Computed values

| formula | symmetry | method | remark | conduction-band effective mass [m0] |
|---|---|---|---|---|
| I4 Li1 Sc1 | C2/m | HSE06+D3 | doubtful | 1.13 |